DFT results

Compound & Space group & Case & Method & Result \\
\hline
K3Co(OH)6 & R-3c & - & the Bethe-Salpeter equation (on r²SCAN's bands) & E$_{b}$^BSE (lowest singlet exciton) 3.799 eV; energy separation from S$_{1}$ to the first bright excitonic state 2852 meV; energy of the first non-dark singlet exciton relative to the lowest singlet 2852 meV; total oscillator strength of the first bright excitonic transition 0.14 per nm³; lowest bright exciton oscillator strength for optimally polarised light 0.4 per nm³; E(S$_{1}$) − E(T$_{1}$) 745.1 meV \\
wolframite InTaO$_{4}$ & P2/c & - & the Bethe-Salpeter equation (on r²SCAN's bands) & E$_{b}$^BSE (lowest singlet exciton) 0.733 eV; energy separation from S$_{1}$ to the first bright excitonic state 111 meV; total oscillator strength of the first bright excitonic transition 0.14 per nm³; lowest bright exciton oscillator strength for optimally polarised light 0.4 per nm³; E(S$_{1}$) − E(T$_{1}$) 109.1 meV \\
Cs2TiGe3O9 & R32 & gap: G0W0 & the Bethe-Salpeter equation (on r²SCAN's bands) & E$_{b}$^BSE (lowest singlet exciton) 1.770 eV; energy separation from S$_{1}$ to the first bright excitonic state 452 meV; energy of the first non-dark singlet exciton relative to the lowest singlet 0.000 meV; total oscillator strength of the first bright excitonic transition 0.26 per nm³; lowest bright exciton oscillator strength for optimally polarised light 0.4 per nm³; E(S$_{1}$) − E(T$_{1}$) 219.7 meV \\
K$_{2}$CuNbSe$_{4}$ & Fddd & - & the Bethe-Salpeter equation (on r²SCAN's bands) & E$_{b}$^BSE (lowest singlet exciton) 0.715 eV; E(S$_{1}$) − E(T$_{1}$) 151.3 meV \\